DFT results

crystal & symmetry & method & result \\
\hline
monoclinic BiSb$_{3}$Te$_{4}$Br$_{4}$ & Cm & r²SCAN+D3(BJ) & mean atomic volume 35 Å3/atom \\
Cs3KH4 & Pm-3m & r²SCAN+D3(BJ) & average high-frequency dielectric constant 2.836; directionally averaged long-wavelength refractive index 1.684; birefringence (n$_{e}$ − n$_{o}$) 0.000 \\